Hf2In2N [R-3m] was studied in DFT (LDA), where its electronic DOS in a window of about ±0.2 eV centered on the Fermi energy equals 0.386 states/eV per atom.

TiNbVBi [I4/mmm] (+1% biaxial strain in the (100) plane, other dimensions held) was studied in DFT-PBEsol, where its electronic DOS in a window of about ±0.2 eV centered on the Fermi energy equals 0.759 states/eV per atom, its strain energy equals 3.357 meV atom⁻¹ and its mean biaxial stress (tension positive) equals 2.960 GPa.

Within vdW-DF3-opt1, Ta3ZrW2 [P4/mmm] (+3% uniaxial strain along [001]) is found to have an electronic DOS in a window of about ±0.2 eV centered on the Fermi energy of 0.967 states/eV per atom, a strain energy of 9.525 meV atom⁻¹ and a uniaxial stress (tension positive) of 5.719 GPa.

Within DFT (LDA), V5Mo [P-3m1] (biaxially strained by +1.2% in the (0001) plane) is found to have an electronic DOS in a window of about ±0.2 eV centered on the Fermi energy of 1.418 states/eV per atom.

Within WC, Ca2Ni3 [P-3m1] (at the lattice parameters of Sr2Ni3) is found to have an electronic DOS in a window of about ±0.2 eV centered on the Fermi energy of 0.956 states/eV per atom.

Within rev-vdW-DF2, BaPtInSn2 [Imm2] (under biaxial strain of +1.6% in the (001) plane, other dimensions fixed) is found to have an electronic DOS in a window of about ±0.2 eV centered on the Fermi energy of 0.447 states/eV per atom, a strain energy of 5.432 meV atom⁻¹ and a mean biaxial stress (tension positive) of 1.784 GPa.

Cd2Zn3Al [R-3m] was studied in vdW-DF-cx, where its electronic DOS in a window of about ±0.2 eV centered on the Fermi energy equals 0.321 states/eV per atom.

Zn7Rh [Fm-3m] was studied in MS2 (remark: doubtful), where its electronic DOS in a window of about ±0.2 eV centered on the Fermi energy equals 0.314 states/eV per atom.

Sr4PtPd [C2/m] (on the lattice of Ba4PtPd) was studied in DFT-HSE06, where its electronic DOS in a window of about ±0.2 eV centered on the Fermi energy equals 0.356 states/eV per atom.

FeNiSi2 [P4/mmm] was studied in SCAN, where its electronic DOS in a window of about ±0.2 eV centered on the Fermi energy equals 0.259 states/eV per atom, its average v_F equals 6.287 10⁵ m/s, its spin polarization near E_F equals -3.34 % and its max. atomic spin moment m_s equals 1.330 Bohr magnetons.

La3CuGe3 [Imm2] (biaxially strained by -2% in the (001) plane) was studied in DFT-PBEsol, where its electronic DOS in a window of about ±0.2 eV centered on the Fermi energy equals 0.778 states/eV per atom, its strain energy equals 8.365 meV atom⁻¹ and its mean biaxial stress (tension positive) equals -2.914 GPa.

Within DFT-r2SCAN, YPd5Sn [P4/mmm] is found to have an electronic DOS in a window of about ±0.2 eV centered on the Fermi energy of 0.177 states/eV per atom.